Y$_2$ReO$_5$ (space group I4/m, #87) by DFT-r2SCAN -> valence-band separation E$_{v1}$ − E$_{v2}$ 0.00 eV
Cs$_4$KCuO$_2$S (space group P4/mmm, #123) by r2SCAN+rVV10 -> valence-band separation E$_{v1}$ − E$_{v2}$ 0.00 eV
Ca$_4$PI$_5$ (space group C2/m, #12) by r2SCAN+rVV10 -> valence-band separation E$_{v1}$ − E$_{v2}$ 0.13 eV
Li$_8$Be$_5$(BO$_3$)$_6$ (space group P-1, #2) by DFT-r2SCAN -> valence-band separation E$_{v1}$ − E$_{v2}$ 0.00 eV
Cs2DyCl5 (space group Pnma) by r2SCAN+rVV10 -> valence-band separation E$_{v1}$ − E$_{v2}$ 0.00 eV
C$_{10}$H$_8$O$_4$ (space group P-1, #2) by r2SCAN+rVV10 -> valence-band separation E$_{v1}$ − E$_{v2}$ 0.00 eV
C6H8CdN6O6 (space group P21/c) by r2SCAN+rVV10 -> valence-band separation E$_{v1}$ − E$_{v2}$ 0.00 eV
Na$_2$TeI$_6$ (space group R-3, #148) by r2SCAN+rVV10 -> valence-band separation E$_{v1}$ − E$_{v2}$ 0.07 eV
MoMn$_2$P$_{12}$ (space group C2/c, #15) by DFT-r2SCAN -> valence-band separation E$_{v1}$ − E$_{v2}$ 0.00 eV
Cs$_2$LaNdSe$_4$ (space group P2/m, #10) by r2SCAN+rVV10 -> valence-band separation E$_{v1}$ − E$_{v2}$ 0.00 eV
PtS2 (space group R-3m) by r2SCAN+rVV10 -> valence-band separation E$_{v1}$ − E$_{v2}$ 0.49 eV
HgN$_2$Br$_2$ (space group C2/m, #12) by r2SCAN+rVV10 -> valence-band separation E$_{v1}$ − E$_{v2}$ 0.27 eV
CeTh$_4$O$_{10}$ (space group R-3m, #166) by DFT-r2SCAN -> valence-band separation E$_{v1}$ − E$_{v2}$ 0.02 eV
Tl$_2$Sc$_2$SnSe$_6$ (space group C2/m, #12) by r2SCAN+rVV10 -> valence-band separation E$_{v1}$ − E$_{v2}$ 0.49 eV
Li$_6$HO(PO$_4$) (space group F-43m, #216) by DFT-r2SCAN -> valence-band separation E$_{v1}$ − E$_{v2}$ 1.70 eV
K$_2$C$_2$ (space group I4$_1$/acd, #142) by DFT-r2SCAN -> valence-band separation E$_{v1}$ − E$_{v2}$ 0.00 eV
Ba$_2$BN$_2$H (space group Pnma, #62) by DFT-r2SCAN -> valence-band separation E$_{v1}$ − E$_{v2}$ 0.00 eV
C$_{14}$H$_{16}$N$_2$O$_4$ (space group Pc, #7) by r2SCAN+rVV10 -> valence-band separation E$_{v1}$ − E$_{v2}$ 0.00 eV
MgTaNbO$_6$ (space group P2$_1$2$_1$2, #18) by DFT-r2SCAN -> valence-band separation E$_{v1}$ − E$_{v2}$ 0.00 eV
Na$_3$AuO (space group Pm-3m, #221) by DFT-r2SCAN -> valence-band separation E$_{v1}$ − E$_{v2}$ 0.22 eV
Li$_2$TlRhF$_6$ (space group C2/c, #15) by DFT-r2SCAN -> valence-band separation E$_{v1}$ − E$_{v2}$ 0.00 eV
C8H18Br4Si2 (space group P-1) by r2SCAN+rVV10 -> valence-band separation E$_{v1}$ − E$_{v2}$ 0.74 eV
BaCuSbSe$_3$ (space group P2$_1$/m, #11) by r2SCAN+rVV10 -> valence-band separation E$_{v1}$ − E$_{v2}$ 0.12 eV
TaBrCl$_4$ (space group P-1, #2) by r2SCAN+rVV10 -> valence-band separation E$_{v1}$ − E$_{v2}$ 0.00 eV
SrYCuTe2S (space group No. 63) by r2SCAN+rVV10 -> valence-band separation E$_{v1}$ − E$_{v2}$ 0.00 eV
K2BiNpO6 (space group Fm-3m) by DFT-r2SCAN -> valence-band separation E$_{v1}$ − E$_{v2}$ 0.78 eV
Y$_2$ZrSe$_5$ (space group Pnma, #62) by DFT-r2SCAN -> valence-band separation E$_{v1}$ − E$_{v2}$ 0.12 eV
LaCuTe2 (space group P21/c) by r2SCAN+rVV10 -> valence-band separation E$_{v1}$ − E$_{v2}$ 0.00 eV
HoCrO$_4$F (space group C2/m, #12) by DFT-r2SCAN -> valence-band separation E$_{v1}$ − E$_{v2}$ 0.16 eV
CdP2O6 (space group C2/c) by DFT-r2SCAN -> valence-band separation E$_{v1}$ − E$_{v2}$ 0.10 eV
MgZnS2 (space group Pmc21) by DFT-r2SCAN -> valence-band separation E$_{v1}$ − E$_{v2}$ 0.00 eV
RaSr$_2$(PO$_4$)$_2$ (space group R-3m, #166) by DFT-r2SCAN -> valence-band separation E$_{v1}$ − E$_{v2}$ 0.15 eV